Simulation summary

gas-phase reaction Pd(PF3)4 → Pd(PF3)3 + PF3; a collision-limit estimate on ωB97M-V//PBE0-D3(BJ) (remark: not checked against measurements; at the collision or kT/h limit); log10 k∞ (s⁻¹), upper bound, 400 °C 13.1
gas-phase reaction Ru(CO)4 → Ru(CO)3 + CO; a collision-limit estimate on ωB97M-V//PBE0-D3(BJ) (remark: not checked against measurements); log10 k∞ (s⁻¹), upper bound, 200 °C 0.7
gas-phase reaction Al(SiH3)Cl2 → AlCl2 + SiH3; a collision-limit estimate on ωB97M-V//PBE0-D3(BJ) (remark: not checked against measurements); log10 k∞ (s⁻¹), upper bound, 200 °C -15.2; log10 k∞ (s⁻¹), upper bound, 300 °C -9.5; log10 k∞ (s⁻¹), upper bound, 400 °C -5.4
the gas-phase reaction WCl5(NCMe) → WCl5 + MeCN, NCMe: acetonitrile; a collision-limit estimate on r²SCAN-D4//PBE0-D3(BJ) (remark: not checked against measurements; spin-orbit coupling is treated only roughly); log10 k∞ (s⁻¹), upper bound, 200 °C 8.8; log10 k∞ (s⁻¹), upper bound, 300 °C 10.3; log10 k∞ (s⁻¹), upper bound, 400 °C 11.3
gas-phase reaction Zr(SiH3)4 → Zr(SiH3)3 + SiH3; a collision-limit estimate on PBE0-D3(BJ) (remark: not checked against measurements); log10 k∞ (s⁻¹), upper bound, 300 °C -2.1; log10 k∞ (s⁻¹), upper bound, 400 °C 0.9
gas-phase reaction LaCp2Cl → LaCp2 + Cl; a collision-limit estimate on PBE0-D3(BJ) (remark: not checked against measurements); log10 k∞ (s⁻¹), upper bound, 200 °C -40.4; log10 k∞ (s⁻¹), upper bound, 300 °C -30.4; log10 k∞ (s⁻¹), upper bound, 400 °C -23.4
gas-phase reaction HfCl3(OPh) → HfCl3 + OPh; a collision-limit estimate on CCSD(T)//PBE0-D3(BJ) (remark: not checked against measurements); log10 k∞ (s⁻¹), upper bound, 200 °C -30.7; log10 k∞ (s⁻¹), upper bound, 300 °C -22.0; log10 k∞ (s⁻¹), upper bound, 400 °C -15.9